{"formula": "reduced-density amorphous InGaZnO4 (ρ = 5.53 g cm⁻³)", "case": "O atom (bonded to 1 In, 1 Ga and 2 Zn at 1.82 to 2.47 Å), defect-free, quenched sample 1", "xc": "r²SCAN with semicore states", "remark": "such values missed their lab check; a learned potential made the glass; the sign means little, as η is near 1", "¹⁷O C_Q [MHz]": -2.63}